DFT results

[HSE06] Ba6PtS5 (C2/m): m_e* = 1.25 m0
[r2SCAN] CsH (P-6m2), Ba-on-Cs substitution (Ba_Cs), 1 in 18 (remark: doubtful): net spin magnetisation per cell = 0.486 Bohr magnetons, maximum local spin moment = 0.014 Bohr magnetons
[HSEsol] NiV2S4(001) surface (C2/m), 10.4 Å film: density of states within about 0.2 eV of the Fermi energy = 0.460 states/eV per atom
[SCAN] In2SiS2Se (P-1), sheet, 1 layer: calculated direct gap E_g,dir = 2.440 eV
[r2SCAN+D3(BJ)] Na5InS4(001) surface (P21/m), 15.6 Å film: surface energy γ = 0.49 J/m2
[HSE06] Cu4ZrS4(001) surface (I-42m), 21.4 Å film: VBM depth below vacuum = 6.62 eV
[r2SCAN] Ta5Si3 (Fmmm), Pt-on-Ta substitution (Pt_Ta) (site 1 of 3), 1 in 20: density of states within about 0.4 eV of the Fermi energy = 0.385 states/eV per atom
[r2SCAN+SOC] ordered Mg0.4Zn0.6S0.6Te0.4(11-20) surface (R3m), 8.2 Å film (remark: doubtful: it includes the strain energy of another functional's geometry): surface energy γ = 0.37 J/m2
[LDA+U] LiMnF4(010) surface (P21/c), 9.3 Å film: VBM depth below vacuum = 8.15 eV
[PBEsol] Ga3AlN3P (Pm), O-on-N substitution (O_N) (site 1 of 3), 1 in 12: substitution energy E_sub = -1.13 eV
[HSE06] ordered MgGeSb0.5AsP0.5 (C2): average distance between Sb and its 4 nearest neighbours = 2.706 Å, average distance between P and its 4 nearest neighbours = 2.436 Å
[r2SCAN] RuIrO4 (Cmmm), neutral Ru-on-Ir antisite, 24-atom cell, from the pure elements (remark: doubtful): ΔE_f = -0.84 eV